We ran r2SCAN+rVV10 with HSE06 band edges on a hexagonal Mg(0001)/hexagonal BeO(10-10) Schottky contact, coincidence cell 3 (remark: this method failed a lab check: a barrier's change between two metals on one substrate) and found that its Schottky barrier to the conduction band is 4.35 eV and its Schottky barrier to the valence band is 5.25 eV.
When hexagonal SrPd5(11-21) on a tetragonal La2O2Te(101) substrate is calculated with r2SCAN+rVV10 (remark: this method failed a lab check: work of separation), the work of separation per unit area is 1.50 J m-2.
We ran r2SCAN+rVV10 with HSE06 band edges on a hexagonal Hf2S(0001)/tetragonal CaHI(001) Schottky contact (remark: this method failed a lab check: a barrier's change between two metals on one substrate) and found that its Schottky barrier to the conduction band is 0.735 eV and its Schottky barrier to the valence band is 3.18 eV.
When α-Al(100) on an α-Nd2S3(100) substrate is calculated with r2SCAN+rVV10, the shortest nearest-neighbor distance across the interface is 2.39 angstrom and the interface dipole is -0.427 eV.
We ran r2SCAN+rVV10 with HSE06 band edges on the cubic AlSb(100)/sodalite-type Ca4Al6O13(100) heterojunction and found that its valence band offset Ev(AlSb) − Ev(Ca4Al6O13) is 3.41 eV and its conduction band offset Ec(AlSb) − Ec(Ca4Al6O13) is -0.636 eV.
We ran r2SCAN+rVV10 on rhombohedral Sb(0001) on an α-W(111) substrate, coincidence cell 4 and found that its work of separation per unit area is 3.05 J m-2, its shortest nearest-neighbor distance across the interface is 2.67 angstrom and its ΔΦ (Sb relative to W) is 0.321 eV.
We ran r2SCAN+rVV10 on orthorhombic SrNbO3(100) on a monoclinic Pt3Si(10-1) substrate and found that its work of separation per unit area is 3.15 J m-2, its shortest nearest-neighbor distance across the interface is 1.70 angstrom and its ΔΦ (SrNbO3 relative to Pt3Si) is -1.50 eV.
We ran r²SCAN on AgSi3 on amorphous HfO2 (remark: a learned potential made the glass) and found that its Φm,vac (separated metal slab) is 4.68 eV and its work of adhesion Wad for rigid separation is 1.97 J m-2.
We ran r2SCAN+rVV10 with HSE06 band edges on the Sb(0001)/SnO2(100) interface and found that its Schottky barrier to the conduction band is -0.494 eV.
When the cubic CsAu(110)/cubic Mg2Sn(111) heterojunction is calculated with r2SCAN+rVV10 with HSE06 band edges, the valence band offset Ev(CsAu) − Ev(Mg2Sn) is -1.39 eV and the conduction band offset Ec(CsAu) − Ec(Mg2Sn) is -0.364 eV.
We ran r2SCAN+rVV10 with HSE06 band edges on the tetragonal AlInP2(100) [zincblende (110)]/monoclinic Gd3BiO3(100) heterojunction (remark: 4f levels left out) and found that its valence band offset Ev(AlInP2) − Ev(Gd3BiO3) is -1.77 eV and its conduction band offset Ec(AlInP2) − Ec(Gd3BiO3) is -0.202 eV.
We ran r2SCAN+rVV10 on tetragonal TaO2(110) on a tetragonal PbTiO3(100) substrate and found that its shortest nearest-neighbor distance across the interface is 1.88 angstrom and its interface dipole is 0.202 eV.
When single-layer GeSe in contact with Rh(111) is calculated with r2SCAN+rVV10 (remark: the sheet didn't stay whole), the work of adhesion W_adh for rigid separation is 2.67 J m-2, the interlayer distance is 2.08 angstrom, the WF of the contact is 5.20 eV and the vacuum-level shift ΔE_vac upon sheet adsorption is -0.903 eV.
We ran HSE06 with spin–orbit coupling on an In0.1875Al0.1875Ga0.625N/GaN heterostructure, (0001) orientation, at the in-plane lattice constant of ZnO (remark: this method failed a lab check: barrier for holes) and found that its valence band offset Ev(In0.1875Al0.1875Ga0.625N) − Ev(GaN) is -0.0257 eV.
We ran r2SCAN+rVV10 on the Rh(111)/SrMoO4(001) interface (remark: this method failed a lab check: a work of adhesion's change between two substrates) and found that its interface separation energy is 0.930 J m-2, its metal–substrate work of adhesion Wa (not exceeding 2σ_metal) is 0.932 J m-2 and its contact angle (CA) is 131 °.
When cubic GaN(110) on an orthorhombic YF3(010) substrate is calculated with r2SCAN+rVV10, the work of separation per unit area is 1.22 J m-2, the shortest nearest-neighbor distance across the interface is 1.94 angstrom and the interface dipole is 0.413 eV.
When orthorhombic Ag5SbS4(110) on a rhombohedral Sb2Te3(0001) substrate is calculated with r2SCAN+rVV10, the work of separation per unit area is 0.263 J m-2, the shortest nearest-neighbor distance across the interface is 3.00 angstrom and the interface dipole is 0.179 eV.
When a face-centered cubic Ag(100)/cubic SrF2(111) Schottky contact, coincidence cell 2 is calculated with r2SCAN+rVV10 with HSE06 band edges (remark: this method failed a lab check: a barrier's change between two metals on one substrate), the Schottky barrier to the conduction band is 3.25 eV and the Schottky barrier to the valence band is 5.82 eV.
When Fm-3m Al(111) on Pnma Sr2Si(010) is calculated with r2SCAN+rVV10, the shortest nearest-neighbor distance across the interface is 2.45 angstrom and the interface dipole is 1.40 eV.
We ran r2SCAN+rVV10 with HSE06 band edges on the orthorhombic InBr(110)/tetragonal CuInSe2(110) heterojunction and found that its valence band offset Ev(InBr) − Ev(CuInSe2) is 0.238 eV and its conduction band offset Ec(InBr) − Ec(CuInSe2) is 0.802 eV.
We ran r2SCAN+rVV10 on cubic CdS(110) on a eulytite-type Bi4Ge3O12(110) substrate and found that its work of separation per unit area is 0.492 J m-2, its shortest nearest-neighbor distance across the interface is 2.20 angstrom and its interface dipole is 0.368 eV.
We ran r2SCAN+rVV10 on cubic VH2(110) on a γ-Sr2GeSe4(010) substrate and found that its shortest nearest-neighbor distance across the interface is 2.37 angstrom and its interface dipole is 1.08 eV.
When rock-salt TbAs(100) on a hexagonal CaIn2P2(0001) substrate is calculated with r2SCAN+rVV10, the shortest nearest-neighbor distance across the interface is 2.68 angstrom and the interface dipole is -0.483 eV.
When cubic InP(110) on a monoclinic Cu2SiS3(010) substrate is calculated with r2SCAN+rVV10, the work of separation per unit area is 0.648 J m-2, the shortest nearest-neighbor distance across the interface is 2.18 angstrom and the interface dipole is -0.496 eV.
We ran r2SCAN+rVV10 on cementite-type Cr3C(010) on a bcc Na(111) substrate and found that its work of separation per unit area is 1.57 J m-2, its shortest nearest-neighbor distance across the interface is 2.85 angstrom and its ΔΦ (Cr3C relative to Na) is 2.10 eV.
We ran HSE06 with spin–orbit coupling on a Si1−xGex (x = 0.03125)/Si1−xGex (x = 0.21875) heterostructure, (001) orientation, at the in-plane lattice constant of Si and found that its conduction band offset Ec(Si0.78125Ge0.21875) − Ec(Si0.96875Ge0.03125) is 0.0564 eV, its valence band offset Ev(Si0.96875Ge0.03125) − Ev(Si0.78125Ge0.21875) is -0.198 eV, its calculated band gap of Si0.96875Ge0.03125 is 1.10 eV and its calculated band gap of Si0.78125Ge0.21875 is 0.956 eV.
We ran r2SCAN+rVV10 with HSE06 band edges on the rhombohedral Ba2NF(10-14)/cubic InP(110) heterojunction and found that its valence band offset Ev(Ba2NF) − Ev(InP) is 0.00632 eV and its conduction band offset Ec(Ba2NF) − Ec(InP) is 0.463 eV.
We ran HSE06 with spin–orbit coupling on In0.625Al0.375As/In0.375Ga0.625Sb on InAs(001) and found that its conduction band offset Ec(In0.375Ga0.625Sb) − Ec(In0.625Al0.375As) is 0.320 eV, its valence band offset Ev(In0.625Al0.375As) − Ev(In0.375Ga0.625Sb) is -0.820 eV, its calculated band gap of In0.625Al0.375As is 0.845 eV and its calculated band gap of In0.375Ga0.625Sb is 0.345 eV.
When P42/nmc ZrO2(100) on R-3m Cs2O(0001), fit 2 is calculated with r2SCAN+rVV10 with HSE06 band edges, the valence band offset Ev(ZrO2) − Ev(Cs2O) is -0.681 eV and the conduction band offset Ec(ZrO2) − Ec(Cs2O) is 2.74 eV.
We ran r²SCAN on cubic TiBe (space group Pm-3m) and found that its modulus of rigidity (G) is 83 GPa and its modulus of elasticity in tension is 205 GPa.
When P63/mmc MnAs(10-10) on I4/mmm La2O2Te(101) is calculated with r2SCAN+rVV10 (remark: this method failed a lab check: work of separation), the work of separation per unit area is 0.508 J m-2.
When hexagonal Be(0001) on an anti-Ruddlesden–Popper Ca4Bi2O(001) substrate is calculated with r2SCAN+rVV10 (remark: this method failed a lab check: work of separation), the work of separation per unit area is 1.01 J m-2.